When Cd on the Mg site (Cd_Mg) in tetragonal MgTiZn₆ (#123) (1 of 4 replaced) is calculated with DFT (r2SCAN), the substitution energy E_sub is 0.51 eV. When As on the P site (As_P) in monoclinic SrTiP₂O₈ (#15) (1 of 8 replaced) is calculated with r2SCAN+D3(BJ)-ATM (remark: doubtful: it includes the strain energy of another functional's geometry), the substitution energy E_sub is 4.20 eV. When P on the O site (P_O) in orthorhombic Sn₂CN₂O (#56) (1 of 8 replaced) is calculated with r2SCAN+rVV10 (remark: doubtful: it includes the strain energy of another functional's geometry), the substitution energy E_sub is 5.46 eV. When Co on the Mg site (Co_Mg) in hexagonal MgY₂N (#194) (1 of 8 replaced) is calculated with DFT (r2SCAN) (remark: doubtful: the cells may be in different spin or electronic states, so their differences needn't come from the stated change), the substitution energy E_sub is 1.01 eV.